According to rev-vdW-DF2, the band of the Si-H stretch of SiH bonded to three Si (4 modes per cell) on Si(100)-(2×1) with coadsorbed NH$_{2}$ and H (one pair per dimer, all NH$_{2}$ along one edge of the dimer row) (1.2 nm² per periodic cell) has a harmonic wavenumber (intensity-weighted mean) of 2051 cm-1. According to optB88-vdW//rev-vdW-DF2, TiNBr$_{2}$ on the mixed nitrogen/titanium-terminated TiN (100) surface (remark: the same calculation in rev-vdW-DF2 missed its lab check) has a formation energy (against Ti(s), HBr(g), NH3(g) and H2(g)) of -5.10 eV. According to transition-state theory on HSE06-D3(BJ)//r²SCAN+rVV10, the reaction O-H* + Hf(NEtMe)4 → O-Hf(NEtMe)3* + HNEtMe (Hf(NEtMe)4 = tetrakis(ethylmethylamido)hafnium) at a full inhibitor layer of bis(dimethylamino)dimethylsilane (bound by SiMe2(NMe2)2 + H* → SiC4H12N* + C2H7N; 2.1 per nm²) on amorphous SiO$_{2}$ with 4.1×10¹⁴ OH/cm² (surface cell area 1.45 nm², p = 10 Pa) (remark: not checked against measurements; from a constrained structure, not a true saddle; one patch of a glass that a learned potential made; the slab has a lower form; with estimated vibrations) has a log10 of the net rate per site in s⁻¹, ignoring competing reactions (150 °C) of -9.6, a log10 of the net rate per site in s⁻¹, ignoring competing reactions (250 °C) of -9.3 and a log10 of the net rate per site in s⁻¹, ignoring competing reactions (350 °C) of -9.0. At the r2SCAN meta-GGA level, an O atom (bonded to 2 In and 2 Zn; 3.43 Å from the defect) at interstitial H (charge +1; as a hydroxyl; nearest metals Zn at 2.6 Å, In at 2.6 Å, In at 2.7 Å, Zn at 2.9 Å and Zn at 3.1 Å) in low-density a-InGaZnO$_{4}$ model with ρ = 5.24 g·cm⁻³ (remark: such values missed their lab check; a learned potential made the glass) shows a quadrupole coupling C_Q of ¹⁷O of 2.09 MHz and a field-gradient asymmetry η of 0.55. According to r²SCAN on HSE06 geometries, interstitial N next to interstitial N in monoclinic HfO2 (space group P21/c) (charge +1, spin 1/2, about C1 symmetry, nucleus: O with 3 Hf at 2.04 to 2.12 Å, 2.53 Å from the atom with the most spin) (remark: this charge is never the stable one; in a test radical the isotropic part was over 25% off the all-electron value) has an isotropic ¹⁷O hyperfine coupling a of -11.2 MHz and an axial ¹⁷O hyperfine coupling b (A∥ = a + 2b) of -4.70 MHz. According to rev-vdW-DF2, the surface reaction RuO$_{4}$_ads → RuO$_{3}$_ads + O_ads on Ru(0001) with 9.8 × 10¹⁴ cm⁻² of preadsorbed O (slab cell with a surface area of 1.02 nm²) (remark: this method missed its lab check on clean surfaces' barriers; the saddle has no imaginary mode on a rigid slab; the layer rearranges into a higher form than its reference, and a lower one may exist; it binds differently on the clean surface; the clean surface's value is doubtful) has an energy of the transition state less that on the clean surface, both relative to the gas of 2.40 eV. According to a mean-field microkinetic model on optB88-vdW//rev-vdW-DF2 (worse than guessing on published processes), thermal ALD of iridium films on the Ir(111) substrate by sequential exposures to [Ir(acac)3] and (CH3)2NNH2 (doses: 10 Pa for 2 s then 100 Pa for 10 s, with 5 s purges, acac: acetylacetonate) (remark: this model missed its lab check; the model has no sink for the precursor's carbon, so any that stays limits growth; self-limited growth, with solid C favoured) has a net Ir growth per cycle (300 °C) of 0.59 atoms/nm² and a net Ir growth per cycle (400 °C) of 0.73 atoms/nm². At the DD-r²SCAN level, Ge replacing Si (Ge$_{Si}$) in beta-N$_{4}$Si$_{3}$ (space group P6$_{3}$/m) (minimum-energy configuration at every charge state) (remark: not checked against measurements) shows a relaxation volume (charge -2, Fermi level at the valence band top) of 6.4 Å³, a relaxation volume (charge -2, Fermi level at the conduction band bottom) of 1.9 Å³, a slope of the formation energy with tensile biaxial strain in the (001) plane (charge -2, Fermi level at the valence band top) of -253 meV/%, a slope of the formation energy with tensile strain under uniaxial stress along [100] (charge -2, Fermi level at the valence band top, minimum over orientations) of -172 meV/% and a slope of the formation energy with tensile strain under uniaxial stress along [100] (charge -2, Fermi level at the valence band top, maximum over orientations) of 29 meV/%. At the ωB97X-D3(BJ) level, gaseous Hf(NH2)Cl3 shows a dipole moment of 2.76 D. At the r2SCAN meta-GGA level, La migration by the vacancy mechanism in WSi2 (space group I4/mmm) (on Si's site, paired with a vacancy of Si) (remark: not checked against measurements; may not be converged with the cell's size) shows a solute-vacancy binding energy (positive if they attract) of 2.64 eV. According to r2SCAN meta-GGA, the O–Si complex (O$_{i}$–Si$_{Ga}$) in β-Ga$_{2}$O$_{3}$ (defect charge -1, Ga site with CN = 4, host d(Ga–O) = 1.84–1.87 Å) has a Bader charge of O (one atom 2.9 Å from the defect's centre) of -1.30 e, a Bader charge of Ga (one atom 3.0 Å from the defect's centre) of 1.99 e, a Bader charge of O (mean over 2 atoms 3.0 Å from the defect's centre) of -1.29 e, a Bader charge of O (one atom 3.5 Å from the defect's centre) of -1.30 e, a Bader charge of Ga (one atom 3.5 Å from the defect's centre) of 1.91 e and a Bader charge of Ga (one atom 3.7 Å from the defect's centre) of 1.99 e. At the r²SCAN+rVV10 level, the reaction Cl* + H* → HCl(g) (recombinative desorption; both atoms leave one Ge atom) with both atoms from the first of two neighbouring top atoms that aren't dimerised (GeH-Cl and SnH-H) on otherwise hydrogen-covered germanium (001)-(2×1) surface (in-plane supercell area 2.56 nm²) (remark: not checked against measurements) shows a reaction energy (to the separated products) of 1.24 eV, a reaction energy (to the adsorbed products, before desorption) of 1.04 eV and a desorption energy of the gaseous product of 0.21 eV. At the rev-vdW-DF2 on r²SCAN+rVV10 geometries level, the reaction Si-O + H2O → Si-OH + H-O of one molecule with one Si-O bond in HfSiO$_{4}$ with an amorphous structure (attack on Si bonded to 4 O, cleaving one 1.68 Å bond to O that bridges 2 Si at 130°, site chosen for low product energy) (remark: not checked against measurements; a learned potential made the glass; other bonds change too; the search is unsure in glasses with a metal) shows an energy of the molecule beside the bond before it reacts (relative to the free gas and the empty glass) of -1.07 eV. At the r²SCAN-D4//ωB97X-D3(BJ) level, the dissociation of Hf(O)H into HfO and H in the gas phase (remark: not checked against measurements) shows a bond dissociation energy at 0 K of 2.66 eV. According to ωB97M-V//ωB97X-D3(BJ), the gas-phase dissociation PdCp⁻ (rearranged) → Pd + Cp⁻ (remark: not checked against measurements) has a dissociation energy at 0 K of 1.15 eV. At the r²SCAN (VASP) level, an interstitial Na atom at a (6,2) stacking fault (double Shockley type) on the (0001) plane of CSi (space group P6$_{3}$mc) (polytype 4H, Zhdanov numbers along the outward normal of the Si face, net charge +1) shows a Bader charge of Na (on the lowest site in or beside the fault) of 0.7 e, a shortest Na-C distance (on the lowest site in or beside the fault) of 1.986 Å, a Bader charge of Na (far from the fault) of 0.7 e and a shortest Na-C distance (far from the fault) of 2.087 Å. According to r²SCAN+rVV10, the reaction NH2* + aniline → NHPh* + NH3 (surface group's replacement) on AlN(10$\bar{1}$0) terminated by Al–NH$_{2}$ and N–H groups (one per surface Al and N, respectively) (A$_{cell}$ = 0.93 nm²) (remark: not checked against measurements; a lower path may exist) has an activation barrier (from the adsorbed state) of 1.54 eV, a transition-state energy (relative to the separated reactants) of 0.89 eV and a reverse barrier (from the adsorbed products) of 0.05 eV. According to HISS, oxygen vacancy (V_O) close to the interface between amorphous HfO$_{2}$ and amorphous In$_{3}$GaZn$_{2}$O$_{8}$ (3-coordinated site (all Hf) in amorphous HfO$_{2}$, 3.4 Å away from interface 1) (remark: one site in one model; one charge is only metastable; not converged with the cell's size; the same calculation in HSE06 missed its lab check) has a transition level above valence band of amorphous In3GaZn2O8 (+1/0) of 3.74 eV. At the r2SCAN meta-GGA level, (111) cleavage with Ir replacing Cu atoms at the fracture plane in Cu (space group Fm$\bar{3}$m) (Ir areal density 4.52 nm⁻², i.e. 1 per 4 in-plane primitive cells, uncharged cell, interlayer spacing 2.06 Å at the cut) (remark: not checked against measurements) shows a change in the rigid work of separation per Ir atom (from the pure crystal's) of 0.30 eV, a peak traction (in rigid separation) of 24.9 GPa and a relative change in the peak traction (from the pure crystal's) of 11.9 %. At the HSE06//r²SCAN+rVV10 level, formerly bare MgO(100) after exchanging 8.5 O per nm² for F at 2 F per O (1.41 nm² slab cell) (remark: a rebuilt layer, which a real surface needn't reach) shows a shift of the vacuum level from the unmodified surface (against the potential deep in the slab) of 1.76 eV. At the r²SCAN-D4//ωB97X-D3(BJ) level, the gas-phase dissociation GaMe2(OMe) → GaMe2 + OCH3 (remark: not checked against measurements) shows a bond dissociation energy at 0 K of 3.85 eV. At the r2SCAN meta-GGA level, a B interstitial (B$_{i}$) in Al$_{2}$Cu (space group I4/mcm) (most favorable position, B surrounded by 5 Al and 2 Cu atoms) shows a vibrational energy ħω of B in the fixed host (lowest of three modes) of 45 meV, a vibrational energy ħω of B in the fixed host (middle of three modes) of 55 meV and a vibrational energy ħω of B in the fixed host (highest of three modes) of 93 meV. According to r2SCAN meta-GGA, wurtzite ZnO doped with 8.33% Ca on the cation sites ((0001) thin film under +1% biaxial strain, one quasirandom Zn$_{44}$Ca$_{4}$O$_{48}$ supercell) (remark: not checked against measurements) has a longitudinal sound speed along c at open circuit of 6.05 km/s. At the scalar-relativistic MP2 level, an isolated pair of neutral Ru and Xe atoms (lowest electronic state found, relative to the separate atoms) (remark: not checked against measurements; less sure, as one determinant describes the pair poorly) shows an interaction energy (0.7 Å apart) of 1097.3 eV. According to HSE06 on r²SCAN geometries (VASP), Ti_Ga at the (110) APB in GaSb (space group F$\bar{4}$3m) (charge state +1) (remark: not checked against measurements) has a segregation energy (on the site nearest the fault plane, negative if bound) of 0.325 eV and a segregation energy (on the lowest site near the fault, negative if bound) of -0.015 eV. At the HSE06 ΔSCF on r²SCAN geometries level, a Zn atom (neighbours O at 1.87, 1.95, 1.96 and 2.09 Å; nearest metal In at 2.94 Å) in amorphous In-Ga-Zn oxide (In:Ga:Zn = 4:1:1) (defect-free, quenched sample 4) (remark: not checked against measurements; a learned potential made the glass) shows a core-level Zn 2p binding-energy shift (relative to its element's mean in the defect-free film) of 0.31 eV. At the ωB97M-V//ωB97X-D3(BJ) level, the gas-phase reaction e + CrO$_{2}$F$_{2}$ → CrO$_{2}$F + F⁺ + 2e (remark: not checked against measurements; unsure, as CCSD(T) disagrees; the double hybrid and the other functionals disagree) shows a thermochemical threshold energy at 0 K of 21.49 eV. At the PBEsol + Boltzmann transport with a constant mean free path level, CoSi$_{2}$Y (space group Cmcm) (r²SCAN geometry, c < a < b setting) (remark: the same calculation in r2SCAN missed its lab check; so anisotropic that a polycrystal's value can lie far from the mean) shows an ordinary weak-field Hall coefficient at 295 K (negative if electron-like) (field along a) of 2.80 ×10⁻¹⁰ m³/C, an ordinary weak-field Hall coefficient at 295 K (negative if electron-like) (field along b) of 0.497 ×10⁻¹⁰ m³/C, an ordinary weak-field Hall coefficient at 295 K (negative if electron-like) (field along c) of 2.07 ×10⁻¹⁰ m³/C and an ordinary weak-field Hall coefficient at 295 K (negative if electron-like) (averaged over directions) of 1.79 ×10⁻¹⁰ m³/C. According to rev-vdW-DF2//r²SCAN+rVV10, the removal of one surface atom as H2O(g) on hydroxyl-terminated bixbyite In$_{2}$O$_{3}$(111) (3.4 bridging OH nm⁻²) with an additional 2.3 HCl nm⁻² adsorbed (1.78 nm² slab cell) (remark: not checked against measurements; a rebuilt layer, which a real surface needn't reach; an upper bound) has a removal energy (at the easiest site found, with any ligands taken from the surface) of 0.83 eV. According to B2GP-PLYP-D3(BJ)//ωB97X-D3(BJ), gaseous Ir(O)H⁻ (doublet, anion of: hydridooxoiridium) has an electronic energy of the quartet relative to the doublet of 0.59 eV. At the HSE06 on r²SCAN geometries level, Nb-substituted β-Ga$_{2}$O$_{3}$ (C2/m, Nb on Ga sites, Nb/(Nb+Ga) = 8.33 at.%, 3.2×10²¹ cm⁻³) (periodic supercell, dopant charge state q = 0, site next to 6 O, undoped r2SCAN cell parameters, site point group m, SOC not included) (remark: not checked against measurements; one dopant per cell can't show mixed charge states) shows a number of free carriers per dopant in the host's bands of 0.00. According to RPBE//rev-vdW-DF2, C2H2 adsorbed on Mo/N-terminated β-Mo2N(001) (remark: the same calculation in rev-vdW-DF2 missed its lab check) has an adsorption energy (negative if bound) of -1.91 eV and a formation energy (against CH4(g) and H2(g)) of 2.62 eV.